First-principles data

Within r²SCAN+rVV10, the reaction O-H* + Hf(NEtMe)4 → O-Hf(NEtMe)3* + HNEtMe (first ligand exchange) on hydroxylated monoclinic-phase HfO₂(1̄11) at 2.3 terminal OH, 2.3 bridging OH and 2.3 H₂O per nm² (1.31 nm² cell) (remark: this method missed its lab check on barriers; other bonds change too) is found to have an activation energy from the adsorbed state of 0.07 eV.
The etch step (*N)2(*NH)SiF + HF(g) + iPrOH(g) → (*N)2SiF2···*NH2 + CH3(CH(CH3)(OH))(g) (HF adding across the Si-N back bond (to *NH), with iPrOH as the proton's relay) on β-Si₃N₄(0001) surface with 6.0 NH₂ and 6.0 NH groups per nm² (1.50 nm² cell) was studied in rev-vdW-DF2//r²SCAN+rVV10 (remark: r2SCAN+rVV10 missed its lab check on barriers), where its activation energy from the adsorbed state equals 1.23 eV, its ETS relative to the separated reactants equals -0.06 eV, its transition-state energy relative to the adsorbed products equals 0.42 eV and its overall activation energy with desorption included, taken as the largest climb from any state to a later one equals 1.47 eV.